monoclinic β polymorph of Ga$_{2}$O$_{3}$ (C2/m) with O-site Se doping (site fraction 2.78%, dopant density 1.6×10²¹/cm³), periodic array of neutral dopants, site beside 3 Ga (1 of them tetrahedral), at the undoped r2SCAN lattice, no spin-orbit coupling by r2SCAN (remark: not checked against measurements) => calculated mean energy of the Se p level in the gap (above the valence band edge) 0.72 eV, calculated bottom of the Se p level in the gap (above the valence band edge) 0.25 eV, calculated top of the Se p level in the gap (above the valence band edge) 0.90 eV, filling of the Se p level in the gap 100 %, share on Se of the Se p level in the gap 34 %
heavily doped InGaZnO$_{4}$ (R3m) in which 1.4×10²¹ selenium atoms per cm³ replace 2.78% of the oxygen atoms, crystal with Ga and Zn in separate layers, periodic array of neutral dopants, site beside 1 Ga and 3 Zn, at the undoped r2SCAN lattice, site symmetry m, no spin-orbit coupling by TASK on r2SCAN geometries (remark: not checked against measurements; another form is close in energy, and other methods may prefer it; the valence band edge is ill-defined) => calculated mean energy of the Se p level in the gap (above the valence band edge) 0.27 eV, calculated bottom of the Se p level in the gap (above the valence band edge) 0.03 eV, calculated top of the Se p level in the gap (above the valence band edge) 0.49 eV, filling of the Se p level in the gap 100 %, share on Se of the Se p level in the gap 32 %